Formula	Symmetry	Case	Functional	Remark	Result
AlB2-type MgB2	P6/mmm	Cu substituting for Mg, 12.5% Cu	SCAN	-	density of states within about 0.4 eV of the Fermi energy 0.205 states/eV per atom
titanium manganese oxide (TiMnO4)	P2/c	neutral manganese vacancy (VMn), supercell size: 24 atoms, reference: pure elements	r²SCAN+rVV10	not the ground state	E_form 11.16 eV
strontium calcium zinc silicide (SrCa2Zn2Si2)	R-3m	neutral calcium self-interstitial (Ca_i), supercell size: 28 atoms, reference: pure elements	r²SCAN+SOC	doubtful: it includes the strain energy of another functional's geometry	E_form 1.90 eV
potassium strontium thorium sulfide (K2SrThS4)	P2/m	neutral potassium vacancy (VK) (site 1 of 2), supercell size: 48 atoms, reference: pure elements	LDA	doubtful: it includes the strain energy of another functional's geometry	E_form 3.69 eV
Co4B3	C2/c	neutral Co vacancy (site 1 of 2), 42-atom cell, B-rich	HSE06	doubtful: it includes the strain energy of another functional's geometry	E_form 0.71 eV
Ti-Ru-Cu compound Ti5Ru4Cu	P4/m	-	PET-MAD-S 1.6 (machine-learned potential)	-	isotropic shear modulus μ (Hill approximation) 77.95 GPa; E_Hill 198.7 GPa; stiffness matrix element C11 247.4 GPa; stiffness matrix element C12 101.9 GPa; stiffness matrix element C13 82.30 GPa; stiffness matrix element C33 294.6 GPa
Pd-Au-Sn compound Pd4Au3Sn	I4/mmm	(100) facet, slab thickness = 4.2 Å	r2SCAN	-	average distance from each atom to its closest neighbor 2.710 Å; slab thickness d between the centres of the outermost atoms 2.733 Å; closest atom–atom distance 2.671 Å
yttrium palladium germanide (YPdGe2)	P2_1/m	zirconium atom occupying an yttrium lattice site (ZrY), substitution level 1/8	SevenNet-0 (machine-learned potential)	-	substitutional energy 0.97 eV
NaTaN2	I-42d	(110) surface, 7.5 Å film	r²SCAN+D3(BJ)-ATM	-	specific surface energy 2.14 J m-2
Mg2Cd5STe6	Cm	selenium atom occupying a tellurium lattice site (SeTe) (site 5 of 6), substitution level 1/12	MACE-MPA-0 (machine-learned potential)	-	substitutional energy -0.36 eV
potassium manganese telluride (KMnTe2)	I-4m2	-	HSE06	-	total magnetic moment per atom 1.00 μB per atom
Mn2CoS3O3	Cm	-	r²SCAN+rVV10	-	formation enthalpy -1.07 eV/atom